First-principles data

KSrBiHfO6 [F-43m]
functional: an optimally tuned hybrid (PBE-based, with a spin-orbit correction)
calculated energy difference ΔEg between the smallest direct and fundamental band gaps using the optimally tuned (OT) hybrid: 0.05 eV